Calculated properties

Q: What does DFT (PBEsol) give for 5-atom Sn nucleus on a Rh(111) substrate (lowest-energy non-flat-lying structure)?
A: The shortest Sn-Sn distance in the cluster is 3.05 Å, the shortest distance to a surface Rh atom is 2.55 Å, the sum of the Bader charges of the cluster atoms is 1.67 e, the total Hirshfeld spin moment of the cluster is 0.0 μ_B and the cluster/support interaction energy with the isolated cluster kept at its adsorbed geometry (positive for attraction) is 11.81 eV.

Q: What does r2SCAN+rVV10 give for a 5-atom Sn cluster on monolayer MoTe2 (lowest flat-lying form)?
A: The shortest Sn-Sn distance in the cluster is 2.88 Å, the shortest distance to a surface Te atom is 3.07 Å, the sum of the Bader charges of the cluster atoms is 0.27 e, the total Hirshfeld spin moment of the cluster is 0.0 μ_B and the cluster/support interaction energy with the isolated cluster kept at its adsorbed geometry (positive for attraction) is 1.38 eV.

Q: What does r2SCAN+rVV10 give for a tin cluster of 5 atoms on Ru(0001) precovered with a complete H layer in fcc threefold hollows (lowest-energy non-flat-lying structure)?
A: The shortest Sn-Sn distance in the cluster is 2.91 Å, the shortest distance to a surface H atom is 2.18 Å, the sum of the Bader charges of the cluster atoms is 1.58 e, the total Hirshfeld spin moment of the cluster is 0.0 μ_B and the cluster/support interaction energy with the isolated cluster kept at its adsorbed geometry (positive for attraction) is 5.96 eV.